DFT results

- AlRbS2 (No. 15): r2SCAN meta-GGA effective mass of electrons 0.34 m0